Computed values

HSE06-D3(BJ)//r2SCAN+rVV10 run on a-SiO2 with a free-OH surface coverage of 1.4 groups/nm², etch step (*O)Si(OH)3 + H2O(g) → *OH + Si(OH)4(g) (H2O breaking the last Si-O back bond; once the site has reacted with 2 H2O), Si site with initial Si-O bond lengths of 1.62, 1.63, 1.63 and 1.64 Å, cleavage of the 1.64 Å bond, 1.45 nm² surface cell (remark: one patch of a glass that a learned potential made; one site of one small amorphous model; the surface is metastable, as it has a lower form) finished: lowest unoccupied level of the slab (after the step, with any gaseous product gone, relative to vacuum) = -1.64 eV